When ordered CaCd₃Si₀.₅Ge₀.₅ (P4mm, No. 99) is calculated with PET-MAD-S 1.6 (machine-learned potential), the K_0 is 51 GPa.

We ran DFT-LDA on GeSb₂STe₃ (R3m, No. 160) and found that its K_0 is 47 GPa.

When NbSnS₃Se (P3m1, No. 156) is calculated with PBE+D3(BJ), the K_0 is 42 GPa.

We ran SevenNet-l3i5 (machine-learned potential) on W2GeSi3 (Amm2) and found that its K_0 is 223 GPa.

When Cd3HgSTe3 (R3m) is calculated with Stillinger-Weber (force field), the K_0 is 47 GPa.

When ordered HgTe₀.₂₅S₀.₇₅ (P4̄3m, No. 215) is calculated with Stillinger-Weber (force field), the K_0 is 60 GPa.

We ran SevenNet-0 (machine-learned potential) on Al6Ga2P7Sb (Cm) and found that its K_0 is 78 GPa.

We ran PET-OMat-S (machine-learned potential) on TaVP₂O₁₀ (Cm, No. 8) and found that its K_0 is 58 GPa.